{"formula": "YZr2Au", "sg": "P4mm, tetragonal", "xc": "MACE-MPA-0 (machine-learned potential)", "atomic volume [Å³/atom]": 23.7}
{"formula": "Fe2CoPtNi2", "sg": "P4mm, tetragonal", "case": "-2.4% biaxial strain in the (110) plane, other dimensions held", "xc": "DFT-PBEsol", "lowest optical phonon frequency at Γ (imaginary shown as negative) [cm⁻¹]": 89.02}
{"formula": "MgLa2TiO6", "sg": "C2/m, monoclinic", "case": "+2.4% uniaxial strain along [001], other dimensions held", "xc": "HISS", "calculated E_gap [eV]": 5.64}
{"formula": "ordered Mg0.5Cd0.5GeAs2", "sg": "I-4, tetragonal", "case": "at 3 GPa", "xc": "DFT-PBEsol", "lowest optical phonon frequency at Γ (imaginary shown as negative) [cm⁻¹]": 40.67}